{"compound": "SrBi2HfO6", "space_group": "R3", "method": "DFT (r2SCAN)", "electron effective mass [m_e]": 1.04}
{"compound": "Zr2Hf4SeS", "space_group": "Amm2", "method": "hybrid DFT (HSE06)", "calculated electronic band gap [eV]": 0.00}